Simulation summary

r2SCANh predicts that Cu16AlB15OSe31 [P1, no. 1] has a calculated E_gap of 2.3 eV.
r²SCAN predicts that TiIrGa5(100) surface [P4/mmm, no. 123] (another cut) has a surface energy γ of 0.9 J m-2.
r²SCAN gives In2Si2O7 (indium disilicate) [P2_1/c, no. 14] a shear modulus μ of 70 GPa and a Young modulus of 182 GPa.
r²SCAN predicts that TaReC(001) surface [P4/nmm, no. 129] has a surface energy γ of 1.9 J m-2.
r2SCANh predicts that OsW4Te11O48 [P-1, no. 2] (remark: the magnetic order is undecided) has a maximum magnetic moment on an individual atom of 0.82 μ_B and a μ0M of 0.03 T.
r²SCAN predicts that Na2ZnP2O7 (sodium zinc pyrophosphate) [P4_2/mnm, no. 136] has a calculated E_gap of 4.9 eV.
r2SCAN+D4 gives V2W3O14 [P2_1/m, no. 11] a magnetic moment of 0.0 μ_B/atom.
r²SCAN predicts that ScTi3N2 [P6_3/mmc, no. 194] has a formation energy per atom of -1.4 eV/atom.
RPBE predicts that Pt4AsTe3(0001) surface [R-3m, no. 166] has an adsorption energy of atomic hydrogen at the GGA-RPBE level of 0.37 eV.
r²SCAN predicts that Ca5Zn7Mo6O30 [P1] has a self-trapped electron level depth of 1.79 eV, an electron self-trapping energy of 0.84 eV and an energy gain from electron self-localization on a metal or metalloid atom of 0.84 eV.
r2SCANh gives Zn15SnGe8Si8As32 [P-4] a theoretical density of 5.01 g/cm^3 and an energy relative to competing phases of 38 meV atom⁻¹.
r2SCAN+rVV10 gives Ca7Si2As2 [Fd-3m] a formation energy per atom of -0.8 eV/atom.
r²SCAN predicts that Zr2O2Te(11-22) surface [P-3m1, no. 164] (remark: perhaps lowered by a distortion) has a surface energy γ of 0.4 J m-2.
DD-r2SCANH with spin-orbit coupling predicts that LiBaAl3N4 [I4_1/a, no. 88] has a calculated E_gap of 4.4 eV.
r²SCAN gives orthorhombic BaCu2Se2(210) surface an IP of 4.1 eV.
G₀W₀@r2SCAN gives Y2ThSiON4 [I4/mcm, no. 140] a calculated direct–fundamental quasiparticle gap difference (G₀W₀, electron–hole interaction neglected) of 0.00 eV.